Crystal & System & Theory & Remark & Result \\
\hline
H atom loss from gaseous GeH(OH)3 to form Ge(OH)3 & - & B2GP-PLYP-D3(BJ)//ωB97X-D3(BJ) & not checked against measurements & energy required to break the bond at T = 0 K 3.46 eV \\
amorphous InGaZnO_x (In/Ga/Zn molar ratio 3/1/2) & In atom (bonded to 6 O at 2.13 to 2.28 Å), pristine, quenched model 1 & r2SCAN & such values missed their lab check, which had only other elements; a learned potential made the glass & C_Q (e²qQ/h) of ¹¹⁵In 155 MHz; EFG asymmetry parameter η 0.63 \\